Computed values

TiCo$_{2}$Al [P4/mmm], (110) slab, 6.2 Å slab by PBE → surface energy 1.9 J/m2
In$_{4}$AsN$_{3}$ [P$\bar{4}$3m], phosphorus at the nitrogen position, 1 in every 12 substituted by PET-OMat-S (machine-learned potential) → ΔE$_{sub}$ -0.7 eV
NaLiCu$_{2}$Se$_{2}$ [P4mm], bromine at the selenium position (9-fold site), x_Br = 25% by optB88-vdW → computed largest energy gap near the Fermi level 0.715 eV, computed energy gap between occupied and unoccupied states 0.000 eV
InAl$_{3}$ [P6$_{3}$/mmc], (0001) slab, 5.1 Å slab by RPBE (remark: doubtful: it includes the strain energy of another functional's geometry) → surface energy 0.4 J/m2